amorphous SiO2 surface carrying 4.1 × 10¹⁴ OH/cm², band of the Si-O stretch of OH bonded to Si (the 3rd highest in wavenumber of 3 such; one mode per cell) at the reacting site before the step O-H* + O-SiMe2(NMe2)* → (O)2SiMe2* + HNMe2 (earlier: SiMe2(NMe2)2 binds at O-H and loses NMe2 as HNMe2), 1.5 nm² cell by GGA-PBEsol (remark: not checked against measurements; one small patch, and a learned potential made the glass) -> surface-normal component of the infrared intensity per cell 5.5 km/mol